First-principles data

| crystal | symmetry | method | superconducting temperature by anisotropic Eliashberg theory [K] |
|---|---|---|---|
| cubic perovskite BaNbO3 | Pm-3m | anisotropic Eliashberg theory in PBEsol | 0.0 |
| CaNbN2 | R-3m | anisotropic Eliashberg theory in PBEsol | 19.7 |